Task: estimate the DFT-PBEsol result for Ga1 In2 N3 (P$\bar{3}$m1, #164) (biaxial ε$_{∥}$ = +2%, (0001) plane).
Answer: speed of sound (shear waves, polycrystal) 2.704 km s⁻¹ and θ$_{D}$ from the mean sound velocity 397.1 K

Task: estimate the DFT-PBEsol result for Cd1 S2 Zn1 (P$\bar{4}$m2, #115).
Answer: speed of sound (shear waves, polycrystal) 2.310 km s⁻¹ and θ$_{D}$ from the mean sound velocity 276.2 K

Task: estimate the DFT (LDA) result for B2 Ga1 N2 P1 (I$\bar{4}$m2, #119).
Answer: speed of sound (shear waves, polycrystal) 6.212 km s⁻¹ and θ$_{D}$ from the mean sound velocity 968.7 K

Q: What does DFT-PBEsol give for zinc-blende GaAs (F-43m) (-3% biaxial strain in the (001) plane)?
A: The speed of sound (shear waves, polycrystal) is 2.814 km s⁻¹ and the θ$_{D}$ from the mean sound velocity is 333.2 K.
Measurements on unstrained GaAs (F-43m) find a transverse speed of sound of 3.35 km/s (single crystal, 300 K, piezoelectrically active shear mode) and a Debye temperature of 344 K (0 K).

Q: What does DFT-PBEsol give for InAlO3 (R3m) (-2.4% biaxial strain in the (0001) plane)?
A: The speed of sound (shear waves, polycrystal) is 3.929 km s⁻¹ and the θ$_{D}$ from the mean sound velocity is 596.8 K.

Q: What does DFT-PBE give for Br1 I1 Rb2 (P4/mmm, #123)?
A: The speed of sound (shear waves, polycrystal) is 1.292 km s⁻¹ and the θ$_{D}$ from the mean sound velocity is 117.7 K.

Task: estimate the DFT-PBEsol result for Lu1 Ni2 Sb2 Y1 (P$\bar{4}$m2, #115).
Answer: speed of sound (shear waves, polycrystal) 2.746 km s⁻¹ and θ$_{D}$ from the mean sound velocity 333.3 K

Q: What does DFT-PBEsol give for C1 Ge2 Si1 (P$\bar{4}$m2, #115) (biaxial ε$_{∥}$ = +1.5%, (001) plane)?
A: The speed of sound (shear waves, polycrystal) is 3.976 km s⁻¹ and the θ$_{D}$ from the mean sound velocity is 513.0 K.